{"formula": "rutile O₂Sn", "case": "Ni_Sn center, net spin 1 μB at charge +1 and 0 μB at charge 0", "xc": "DD-r2SCAN", "remark": "a lower electronic state was found; such barriers missed their lab check, and real ones can be far lower", "classical capture barrier from the configuration-coordinate curves (electron capture at charge +1) [eV]": 0.77, "Marcus capture barrier (electron capture at charge +1) [eV]": 0.80, "classical capture barrier from the configuration-coordinate curves (hole capture at charge 0) [eV]": 0.00, "Marcus capture barrier (hole capture at charge 0) [eV]": 0.00}
{"formula": "monoclinic HfO₂", "sg": "No. 14", "case": "Oᵢ-Hᵢ complex, net spin 0 μB at charge +1 and 1 μB at charge 0, in a metastable form at charge 0", "xc": "r2SCAN", "remark": "one charge is never the lowest (negative U); the host also self-traps holes; from an extrapolated curve; such barriers missed their lab check, and real ones can be far lower", "classical capture barrier from the configuration-coordinate curves (hole capture at charge 0) [eV]": 0.09, "Marcus capture barrier (hole capture at charge 0) [eV]": 0.15}
{"formula": "zinc-blende GaAs", "sg": "F-43m", "case": "Si on As's site next to a vacancy of As, net spin 1 μB at charge +1 and 0 μB at charge 0", "xc": "HSE06", "remark": "one charge is never the lowest (negative U); one vibration describes it poorly; such barriers missed their lab check, and real ones can be far lower", "classical capture barrier from the configuration-coordinate curves (hole capture at charge 0) [eV]": 0.17}
{"formula": "HfO₄Zr", "sg": "No. 7", "case": "Hᵢ-F_O complex, on the O site with 1 Hf + 2 Zr neighbours at a mean 2.11 Å, net spin 1 μB at charge +1 and 0 μB at charge 0, in a metastable form at charge 0", "xc": "DD-r2SCAN", "remark": "one charge is never the lowest (negative U); from an extrapolated curve; such barriers missed their lab check, and real ones can be far lower", "classical capture barrier from the configuration-coordinate curves (electron capture at charge +1) [eV]": 0.06, "Marcus capture barrier (electron capture at charge +1) [eV]": 0.06}